DFT results

Si4C3Ge (space group Pmn21), (100) surface, 8.0 Å film by r2SCAN → ionization potential 5.0 eV
BiBrCa4Te2 (space group I4/mmm, #139), arsenic-on-bismuth substitution (As_Bi), 1 of 5 replaced by LDA (remark: doubtful: it includes the strain energy of another functional's geometry) → substitution energy -1.0 eV
Hf3Zr3C4N2 (space group P-3m1), neutral Hf vacancy (next to 6 C), 36-atom cell by r2SCAN+D3(BJ)-ATM → density of states within about 0.4 eV of the Fermi level 0.161 states/eV per atom
Ge2STe (space group P21/m, #11), (010) surface plane, 4.0 Å thin film by PBEsol → ionization potential 4.5 eV
PPu4Sb3 (space group Pm-3m, #221) by PET-OMat-S (machine-learned potential) → formation energy -0.7 eV per atom
AgAuCuSn (space group P21/m) by PBEsol → volume 17 Å³ per atom
Ru-Ni-Al compound Ru5Ni2Al7 (space group P4/mmm, #123) by HSE06 → elastic constant C33 369.9 GPa, elastic constant C44 116.8 GPa, Poisson's ratio (Hill average) 0.256
Ba-Au-Cu compound Ba2AuCu (space group Amm2, #38), (110) surface plane, 9.7 Å thin film by HISS → calculated band gap 0.0 eV